Ca2MgPt4Ge3 (P-4m2) | r²SCAN | volume: 18.9 Å³/atom
Y3Rh2Si4 (C2/m) | r²SCAN | volume: 18.7 Å³/atom